[r2SCAN+rVV10] initially bare 4H-SiC(112̄0) after adsorption of 7.5 F per nm², lateral cell area of 1.07 nm² (remark: from a provisional projection): mean ICOHP of the intact back bonds to C before the modification (surface Si bonded to 1 F of the added atoms) = -8.54 eV, mean ICOHP of the intact back bonds to C after the modification (surface Si bonded to 1 F of the added atoms) = -7.68 eV